Ni_Mo in free-standing monolayer 2H-MoTe2; rev-vdW-DF2 (remark: a lower bound, as the guest's own compounds aren't counted; not checked against measurements); ΔE_f, neutral charge state, Mo-rich, Ni supplied by fcc Ni: 2.17 eV; ΔE_f, neutral charge state, Te-rich, Ni supplied by fcc Ni: 1.64 eV
amorphous In-Ga-Zn oxide (In:Ga:Zn = 5:1:6), O atom (neighbours Zn at 1.94 Å (which has 4 O), Zn at 2.07 Å (5 O), Zn at 2.15 Å (5 O), In at 2.19 Å (5 O); 2.54 Å from the defect) at interstitial H (charge 0; as H on metal; nearest metals Zn at 1.8 Å, Zn at 1.8 Å, Zn at 1.8 Å, In at 2.9 Å and Zn at 3.3 Å); LAK on r2SCAN geometries (remark: a learned potential made the glass; the structure isn't a minimum in HSE06; this form is never the stable one in HSE06); oxygen-17 isotropic hyperfine coupling (HFC): -35.5 MHz; smallest-magnitude principal value of the ¹⁷O hyperfine tensor: -14.8 MHz; intermediate-magnitude principal value of the ¹⁷O hyperfine tensor: -15.1 MHz; largest-magnitude ¹⁷O A-tensor principal component: -76.7 MHz